DFT results

Q: What does r²SCAN give for Mn impurity in Pd2Si (P-62m, #189) (rich limits set by the pure elements or spontaneous vacancies, ignoring other compounds) (remark: this method missed its lab check)?
A: The Q (V_Pd mechanism, equilibrium, Pd-rich, from the most stable site) is 4.33 eV and the equilibrium activation energy Q for diffusion via Pd vacancies in the Si-rich limit, measured from its lowest-energy site is 1.64 eV.